First-principles data

Formula  Functional  Remark  Activation energy for migration of the Co interstitial or interstitialcy along [1-20] [eV]
Co diffusion along the Σ = 5 symmetrical [001] tilt boundary on the (210) plane in body-centred cubic Nb  r2SCAN  this method missed its lab check; may depend on the cell's width  2.44